Calculated properties

- ordered Mg2Ge0.5Si0.5O4 [P3m1, no. 156], +1.5% biaxial strain parallel to (0001): rigid-ion Morse (force field) energy relative to the unstrained cell 2.955 meV/atom, mean in-plane stress, positive in tension 2.744 GPa
- MnFePtNi [P4mm], -2.4% biaxial strain in the (110) plane: DFT-PBEsol (remark: doubtful) energy relative to the unstrained cell 13.53 meV/atom
- cuprite (Cu2O), (001) plane strained biaxially by +1.5%, remaining dimensions unchanged: DFT-PBEsol energy relative to the unstrained cell 4.147 meV/atom, mean in-plane stress, positive in tension 3.704 GPa
- ordered MoTe1.75S0.25 [Cm, no. 8], (001) plane strained biaxially by +3%, remaining dimensions unchanged: rev-vdW-DF2 (remark: doubtful) energy relative to the unstrained cell 11.78 meV/atom
- Ga3SbS4 [I4/mmm, no. 139], -1.5% biaxial strain parallel to (001): DFT (r2SCAN) energy relative to the unstrained cell 3.925 meV/atom, mean in-plane stress, positive in tension -2.183 GPa
- Pt7NiGe3Si5 [Pm, no. 6], (001) plane strained biaxially by +2.4%, remaining dimensions unchanged: MACE-MPA-0 (machine-learned potential) energy relative to the unstrained cell 18.62 meV/atom, mean in-plane stress, positive in tension 7.435 GPa
- ordered Hf0.25Zr0.25Ti0.5O2 [Pm, no. 6], under +4.5% shear between [100] and [010]: PET-OMAD-S (machine-learned potential) energy relative to the unstrained cell 2.074 meV/atom, shear stress 0.824 GPa
- PdNiIn3 [P3m1], +0.75% uniaxial strain along [11-20]: MACE-MPA-0 (machine-learned potential) energy relative to the unstrained cell 0.317 meV/atom, uniaxial stress, positive in tension 0.697 GPa
- ordered Ge1.5Si1.5N4 [C2, no. 5], under +4.5% shear between [010] and [001]: PET-OMAD-S (machine-learned potential) energy relative to the unstrained cell 11.40 meV/atom, shear stress 7.696 GPa
- SrMg3 [P63/mmc, no. 194], +1.5% biaxial strain parallel to (0001): MACE-MPA-0 (machine-learned potential) energy relative to the unstrained cell 1.354 meV/atom, mean in-plane stress, positive in tension 0.469 GPa
- AgIn2Sn2 [I4/mmm, no. 139], uniaxial [110] strain of +2%: PET-OMAD-S (machine-learned potential) energy relative to the unstrained cell 0.570 meV/atom, uniaxial stress, positive in tension 0.370 GPa
- Pb2Se2VO8Cl [P21, no. 4], under +0.75% shear between [010] and [100]: DFT-PBEsol energy relative to the unstrained cell 0.084 meV/atom, shear stress 0.229 GPa
- Pb4Sn3Te7 [C2/m, no. 12], uniaxial [100] strain of +1%: MACE-MPA-0 (machine-learned potential) energy relative to the unstrained cell 0.746 meV/atom, uniaxial stress, positive in tension 0.693 GPa
- DyTaO4 [P2/c], -1% uniaxial strain along [010]: CHGNet 0.3.0 (machine-learned potential) (remark: not the ground state) energy relative to the unstrained cell 0.491 meV/atom, uniaxial stress, positive in tension -1.171 GPa
- Bi2Sb4Se3Te6, sheet, +1% biaxial strain in its plane: DFT-PBE energy relative to the unstrained cell 1.261 meV/atom, mean in-plane stress, positive in tension 0.744 N/m
- PdAuAg6 [P4/mmm, no. 123], -1.6% biaxial strain parallel to (001): MACE-MPA-0 (machine-learned potential) energy relative to the unstrained cell 2.763 meV/atom, mean in-plane stress, positive in tension -1.645 GPa